{"formula": "Nb5SiSb2", "sg": "I4/mcm", "xc": "DFT (r2SCAN)", "theoretical density [g/cm3]": 8.49, "energy relative to the most stable decomposition products [meV atom⁻¹]": 51, "cohesive energy per atom [eV atom⁻¹]": 5.69, "density of states at the Fermi energy [per eV per atom]": 0.54}
{"formula": "CaTb2Mg2Ni3", "sg": "Cm", "xc": "DFT (r2SCAN)", "average volume per atom [A^3/atom]": 21.7}
{"formula": "IrPS", "sg": "Pca21", "xc": "DFT (r2SCAN)", "formation enthalpy [eV atom⁻¹]": -0.89}
{"formula": "Cs2LaGaS4", "sg": "C2", "xc": "hybrid DFT (HSE06)", "magnetization M [μB per atom]": 0.00}
{"formula": "ZnTe, doped with 10^20 cm⁻³ Li, grown at 1000 °C with anion share 0.98", "xc": "HSE (33% exact exchange) with Kumagai-Oba correction", "acceptor ionization energy [eV]": 0.0447}
{"formula": "Zn3Tl2Se2S2", "sg": "P-4m2", "xc": "r2SCAN+rVV10", "average volume per atom [A^3/atom]": 23.3}
{"formula": "GaMo2C MAX phase", "sg": "P63/mmc", "xc": "DFT (r2SCAN)", "average volume per atom [A^3/atom]": 13.2}
{"formula": "AlNiLa", "sg": "P-62m", "xc": "DFT (r2SCAN)", "calculated band gap [eV]": 0.00, "experiment": "AlNiLa (phase not stated): band gap 0 eV (a metal, no gap)"}
{"formula": "NiPrH3", "sg": "Cmcm", "xc": "DFT (r2SCAN)", "theoretical density [g/cm3]": 6.31, "energy relative to the most stable decomposition products [meV atom⁻¹]": 38, "density of states at the Fermi energy [per eV per atom]": 0.15}
{"formula": "AuBe71", "sg": "P-62m", "xc": "DFT (r2SCAN)", "magnetization M [μB per atom]": 0.00}
{"formula": "Ti5NiSb2", "sg": "I4/mcm", "case": "(310) surface", "xc": "DFT (r2SCAN)", "surface energy σ [J m⁻²]": 1.45}
{"formula": "Pt2Sr(0001)", "sg": "P6/mmm", "xc": "DFT (PBE)", "work function φ [eV]": 1.90}
{"formula": "Be-doped (10^17.18 cm⁻³) GaP alloyed with 28% GaAs and grown at 900 °C with an anion share of 0", "xc": "r2SCAN", "log10 of the hole concentration in cm⁻³": 17.15, "acceptor ionization energy [eV]": 0.0339, "supersaturation (μ − μ_sat) [eV]": -0.919}
{"formula": "defect chalcopyrite mercury thiogallate(101)", "xc": "r2SCAN+rVV10", "surface energy σ [J m⁻²]": 0.59}
{"formula": "Zn2GeSe4(101)", "sg": "I-42m", "xc": "r2SCAN+rVV10", "semilocal ionisation potential IP = E_vac − EV [eV]": 6.11, "χ (semilocal DFT) [eV]": 4.12}
{"formula": "AcBO3(001)", "sg": "P21/m", "xc": "DFT (r2SCAN)", "surface energy σ [J m⁻²]": 0.68}